DFT results

## the reactant complex of the gas-phase protolysis Ta(CH3)3(OH)Cl + H2O → Ta(CH3)3(OH)2 + HCl, singlet
ωB97X-D3(BJ) results
Ta-Cl internuclear distance for the bond broken in going from reactants to products: 2.39 Å
MBO of the Ta–Cl bond that breaks in the reaction: 1.03
H-O internuclear distance for the bond broken in going from reactants to products: 0.97 Å
MBO of the H–O bond that breaks in the reaction: 0.96
r_Ta–O (bond formed during the reaction): 2.50 Å
Mayer bond order (MBO) of the Ta–O bond created during the reaction: 0.24